Al6FeSi2 [P-62m, hexagonal] / r2SCAN / shear elastic modulus: 65 GPa / Young's modulus: 161 GPa